DFT results

1. vacuum-separated ZrO2 (111) slab containing 10 cation planes and constructed from the non-centrosymmetric orthorhombic structure (space group Pca2_1), polar direction c, 46 Å² surface cell with 1 F⁻ attached to the positive face and 1 O exchanged for F on the negative face: r2SCAN+rVV10 (remark: not checked against measurements) interlayer relaxation between cation layers 2 and 3 relative to the bulk (numbered from the positive polar surface) -0.3 %, interlayer relaxation between cation layers 4 and 5 relative to the bulk (numbered from the positive polar surface) -0.1 %, interlayer relaxation between cation layers 5 and 6 relative to the bulk (numbered from the positive polar surface) -0.1 %